Simulation summary

Cu monomer on a monolayer of Nb strained pseudomorphically to W(110) / r2SCAN+rVV10 (remark: not checked against measurements; the added element's arrangement is assumed) / hopping diffusion barrier in the easiest direction 0.247 eV
gaseous 1,2,4-triazole, C atom (bonded to H and 2 N; C-N 1.32 to 1.34 Å), in the isolated-molecule limit / PBEsol ΔSCF on r2SCAN+rVV10 geometries / core-level C 1s binding energy (from the vacuum level, calibrated to one measured line) 292.77 eV / core-level C 1s binding-energy shift (relative to C bonded to 4 H in gaseous CH4) 1.93 eV
InGaZnO4 (amorphous), O atom (bonded to 1 In, 1 Ga and 1 Zn; 2.56 Å from the defect) at an O vacancy (charge +2; the missing O was bonded to 2 Ga and 1 Zn; nearest metals Ga at 2.3 Å, Zn at 2.4 Å, Ga at 2.4 Å, Ga at 3.1 Å and In at 3.5 Å) / r2SCAN meta-GGA (remark: not checked against measurements; a learned potential made the glass; without the cell's charged background, about 0.2 eV higher per unit of positive charge; with the core hole its sign may differ) / initial-state O 1s binding-energy shift (relative to its element's mean in the defect-free film) 0.24 eV / initial-state O 1s binding-energy shift (relative to the same atom without the defect) 0.38 eV
solution reaction H2O2 + Sn(OH)2(CH3)(OSn(OH)3) → Sn(OH)3(OOH) + Sn(OH)3(CH3) (solvent: water), 1 mol dm⁻³ in pure water, undissociated forms, no explicit solvent / LC-ωPBE-D3(BJ)/SMD//B3LYP-D4 (remark: checked against only a few measurements) / Gibbs energy of reaction at 25 °C 16.1 kJ/mol